DFT results

a shorted capacitor of tetragonal (P4mm) PbTiO3 (001) between Ir(001) electrodes, 16 cation planes thick, ending in TiO2 below and PbO above, fcc Ir strained to fit the film, abrupt single-domain model, polarized toward the top interface by r2SCAN+rVV10 (remark: not checked against measurements) => out-of-plane polarisation P⊥ (film-centre structure, zero field) 96.5 μC/cm2, electric displacement at the centre of the film 97.0 μC/cm2, out-of-plane strain at the film center relative to bulk with the same in-plane lattice parameters 0.8 %, average out-of-plane polar off-centering of cations relative to anions in the bulk 0.41 Å